DFT results

compound; space group; system; theory; result
W2Os5B4; R-3m, #166; -; PBE; total magnetic moment per atom 0.0 μ_B/atom
LaNi9Si4; I4/mcm, #140; -; r2SCAN; total magnetic moment per atom 0.0 μ_B/atom
KLu2AuO4; P-3m1; gap: HSE06, wavelength: 589, thickness: 500; r2SCAN+rVV10 with independent particles and HSE06's gap, at 589 nm; "n at 589 nm (for ħω < direct E_g) 2.20; refractive-index anisotropy Δn at 589 nm (when below the direct energy gap) 0.186"
CsKTa2O6; P4/mmm, #123; -; r2SCAN+rVV10; total magnetic moment per atom 0.0 μ_B/atom
Ca2EuCoO5; P4mm, #99; -; r2SCAN; atomic volume 12 Å3/atom
LiLa2SbO6; P21/c, #14; -; PET-MAD corrected by r2SCAN, by classical dynamics at 300 K; α_L(300 K) from MD with a DFT-corrected MLIP 13.8 ppm/°C
Cr2(CN2)3; C2/m, #12; -; r2SCAN+rVV10; atomic volume 11 Å3/atom
FeScO3; R3m, #160; -; HSE06; enthalpy of formation -2.7 eV atom⁻¹
Li5Pd6Pb3; Cm; -; r2SCAN; atomic volume 17 Å3/atom
CrVO4-type TiPO4; -; -; r2SCAN+U; total magnetic moment per atom 0.0 μ_B/atom
Si5O7Cl6; C2; no spin; r2SCAN; calculated E_g^dir 6.43 eV
C3H5N3S2; P1, #1; -; r2SCAN+D4; "crystallographic density D_x 1.35 g cm⁻³; formation energy ΔE_cp relative to the most competing phases 316 meV per atom"